defect chalcopyrite CdAl2S4 (I-4), +2.4% biaxial strain parallel to (110), zero out-of-plane strain
functional: PET-MAD-S 1.6 (machine-learned potential)
total energy per atom referenced to zero strain: 8.583 meV atom⁻¹
mean in-plane normal stress in the tension-positive convention: 2.375 GPa

Ge1 O5 Y2 (C2/c), ε_biax = +1.2% in the (100) plane
functional: PET-OMat-S (machine-learned potential)
total energy per atom referenced to zero strain: 1.497 meV atom⁻¹
mean in-plane normal stress in the tension-positive convention: 1.324 GPa

Sb2SeTe2, sheet, +0.5% uniaxial strain along a shortest lattice vector
functional: MACE-MPA-0 (machine-learned potential)
total energy per atom referenced to zero strain: 0.099 meV atom⁻¹
uniaxial stress (tension positive): 0.201 N/m

Mg1 O6 Sr2 W1 (I4/m), -3.6% biaxial strain parallel to (001), zero out-of-plane strain
functional: PBE
total energy per atom referenced to zero strain: 34.87 meV atom⁻¹
mean in-plane normal stress in the tension-positive convention: -12.93 GPa

famatinite Cu3SbS4 (I-42m), +3% biaxial strain in the (100) plane, other dimensions held
functional: PET-OMat-S (machine-learned potential)
total energy per atom referenced to zero strain: 15.60 meV atom⁻¹
mean in-plane normal stress in the tension-positive convention: 3.941 GPa

Cu2 S3 Se1 Sn1 Zn1 (P1), +1.2% axial strain in the [010] direction
functional: r²SCAN
total energy per atom referenced to zero strain: 0.532 meV atom⁻¹
uniaxial stress (+ tensile, − compressive): 0.643 GPa

Al2 Co1 Ru1 (I4/mmm), -1% axial strain in the [100] direction
functional: MACE-MPA-0 (machine-learned potential)
total energy per atom referenced to zero strain: 1.191 meV atom⁻¹
uniaxial stress (+ tensile, − compressive): -3.012 GPa

SiGe (Imm2), -1% biaxial strain in the (001) plane
functional: GFN1-xTB (tight binding)
total energy per atom referenced to zero strain: 2.260 meV atom⁻¹
mean in-plane normal stress in the tension-positive convention: -1.583 GPa

Ga1 In1 Se1 Te1 (P-3m1), ε_biax = +2% in the (0001) plane
functional: PBE+D3(BJ)
total energy per atom referenced to zero strain: 5.051 meV atom⁻¹
mean in-plane normal stress in the tension-positive convention: 1.373 GPa

As2 Ga1 In2 Sb1 (P3m1), +1.6% strain along the [0001] axis, no transverse cell relaxation
functional: SevenNet-0 (machine-learned potential)
total energy per atom referenced to zero strain: 1.680 meV atom⁻¹
uniaxial stress (+ tensile, − compressive): 1.115 GPa

Ag4 Ge2 Zr3 (P-62m), ε_biax = -1% in the (0001) plane
functional: PET-OMat-S (machine-learned potential)
total energy per atom referenced to zero strain: 1.172 meV atom⁻¹
mean in-plane normal stress in the tension-positive convention: -1.029 GPa

Pb1 Se1 Sn1 Te1 (P4/mmm), +1.5% axial strain in the [001] direction
functional: r²SCAN
total energy per atom referenced to zero strain: 2.510 meV atom⁻¹
uniaxial stress (+ tensile, − compressive): 1.695 GPa